crystal	symmetry	method	remark	result
Li2HgBr4	P-42m	DFT (PBEsol)	-	computed minimum vertical band gap 2.072 eV
rhombohedral Zr$_{2}$Pt$_{2}$PbSi	#160	HSEsol	-	computed minimum vertical band gap 1.647 eV
monoclinic Li$_{2}$PbGeS$_{3}$Se	#8	DFT (r2SCAN)	-	average electron effective mass 0.40 m0
monoclinic SnPb$_{5}$S$_{2}$Se$_{4}$	#12	DFT (r2SCAN)	doubtful	average electron effective mass 0.15 m0